[HSE06 hybrid DFT] monoclinic hafnium oxide [P21/c], substitutional Bi impurity at the Hf site, total spin moment of 1 μB in the 0 charge state and 0 μB in the -1 charge state (remark: one charge is never the lowest (negative U); such values missed their lab check): lattice relaxation energy in charge state 0, starting from the relaxed structure of charge state -1 = 0.88 eV, Huang–Rhys factor on the q = 0 potential energy surface, starting from the q = -1 structure = 15, effective phonon energy ħΩ in charge state 0, along the 0/-1 configuration coordinate = 51 meV, lattice relaxation energy in charge state -1, starting from the relaxed structure of charge state 0 = 0.96 eV, Huang–Rhys factor on the q = -1 potential energy surface, starting from the q = 0 structure = 17, effective phonon energy ħΩ in charge state -1, along the 0/-1 configuration coordinate = 52 meV